Calculated properties

We ran PBE on a nanosheet of ordered Sn$_{0.5}$Si$_{0.25}$Ge$_{0.25}$Se$_{0.5}$S$_{1.5}$ and found that its enthalpy of mixing from the two-dimensional end members Sn$_{2}$SiGeSe$_{8}$ and Sn$_{2}$SiGeS$_{8}$ of the same structure type is 0.636 meV atom⁻¹.